Simulation summary

TASK gives interstitial H in the Al<sub>2</sub>O<sub>3</sub>/Ge(001) interface region (0.9 Å into the amorphous Al2O3 from interface 1, the upper (001) face of Ge against Al2O3, bonded to 1 O at charge +1, bonded to 1 O at charge -1) (remark: one site in one model; includes a wider rearrangement of the stack; the H stays a proton, with its electrons on the stack's own atoms; the same calculation in HSE06 missed its lab check) an ε(+1/-1) − E<sub>VBM</sub>, Ge of 0.24 eV.
r2SCAN predicts that an In atom (bonded to 4 O; 3.47 Å from the defect) at interstitial H (charge -1; as a hydroxyl; nearest metals In at 2.5 Å, In at 2.6 Å, In at 2.8 Å, In at 2.9 Å and In at 3.0 Å) in amorphous In2O3 (remark: such values missed their lab check, which had only other elements; a learned potential made the glass; it may ionize in a larger cell; metals trap two of the electrons, and in HSE06 such forms are almost never as stable as charge +1; includes a lasting rearrangement of the glass) has a QCC C_Q for In-115 of -264 MHz and an asymmetry parameter η of the electric field gradient tensor of 0.74.
ωB97X-D3(BJ) predicts that gaseous Mn(NH2)(CO)3⁻ (doublet, anion of: amidotricarbonylmanganese) has a Mn partial atomic charge (Hirshfeld) of -0.04 e, a Hirshfeld charge of the amido ligand of -0.26 e, a lowest Hirshfeld charge on any carbonyl ligand of -0.24 e, a highest net charge on an individual carbonyl ligand from Hirshfeld population analysis of -0.23 e, a Hirshfeld spin population ρ<sub>spin</sub>(Mn) of 0.89 and a Hirshfeld-integrated spin density on the amide (NH2) ligand of 0.03.
HSE06-D3//r²SCAN+rVV10 predicts that MgCp2 adsorbed on fluorinated rutile TiO2(110), with 5.2 terminal F and 5.2 bridging F per nm² (not dissociated, surface concentration 0.87E14 cm-2) (remark: not checked against measurements; partly dissociated, with a bond stretched by over 18%; the gap nearly closes, so it's sensitive to the cell and method; depends on the slab's thickness; the surface is metastable, as it has a lower form) has an adsorbate binding energy E<sub>b</sub> (more negative = stronger binding) of -1.57 eV.